Simulation summary

| formula | system | method | remark | core-level Hf 4f binding-energy shift (relative to the same atom without the defect) [eV] |
|---|---|---|---|---|
| amorphous HfO2 on amorphous SiO2 | Hf atom (bonded to 7 O at 1.96 to 2.40 Å; bonded to the added O; 0.1 Å into the amorphous SiO2 from the interface) at interstitial O (charge -2; 1.4 Å into the amorphous SiO2 from the interface) in a stack | r2SCAN ΔSCF on HSE06 geometries | atoms' shifts narrowly missed their lab check; one small model of the interface; includes a wider rearrangement of the stack; the frozen core made Hf's shifts 21% too large in test molecules | -0.60 |